First-principles data

R3m-structured InGaZnO4 with 7.7×10²⁰ B atoms per cubic centimeter in place of 6.25% of its Ga atoms, layered host with Ga and Zn in separate planes, neutral periodic dopants, undoped r2SCAN lattice kept, Wyckoff site symmetry m by r2SCAN meta-GGA (remark: not checked against measurements) => relative c-axis expansion expected on cell optimization 0.059 %, lattice strain perpendicular to the c axis upon cell relaxation -0.473 %, linear lattice strain per unit dopant concentration -3.86 Å3, theoretical strain-induced band-gap shift (dopant lattice strain only) 0.025 eV
rutile GeO₂ (P42/mnm) containing 2.2×10²¹ cm⁻³ substitutional Ce on Ge sites (6.25% site fraction), periodic array of neutral dopants, at the undoped r2SCAN lattice, site symmetry mmm by r2SCAN meta-GGA (remark: not checked against measurements; another form is close in energy, and other methods may prefer it) => relative c-axis expansion expected on cell optimization 1.627 %, lattice strain perpendicular to the c axis upon cell relaxation 1.288 %, linear lattice strain per unit dopant concentration 6.26 Å3, theoretical strain-induced band-gap shift (dopant lattice strain only) -0.592 eV